Simulation summary

beta-trisilicon tetranitride (P63/m), O_N–Ge_Si complex, charge +1, on the N site with 3 Si at 1.73 Å, atom: Ge with 3 N at 1.79 Å and 1 O at 1.93 Å, part of the defect / r2SCAN ΔSCF (remark: such values missed their lab check) / Ge 2p binding energy minus that of germanium substituting for silicon in charge state 0: 1.28 eV / initial-state Ge 2p binding-energy shift with respect to the Ge_Si defect with charge 0: 1.23 eV / final-state contribution to the Ge 2p core-level shift relative to Ge on the Si site in charge state 0: 0.05 eV